Calculated properties

DFT (PBE) gives Ga₅As₃Sb₂ [Cm] (ε_biax = -0.75% in the (001) plane) a longest distance from As to its first shell of neighbours of 2.524 Å and a strain normal to the (001) plane of 0.548 %.
r2SCAN+D3(BJ) predicts that AsI3 [R-3] (at 1.5 GPa) (remark: doubtful) has a longest distance from As to its first shell of neighbours of 2.930 Å and a change in volume of -10.59 %.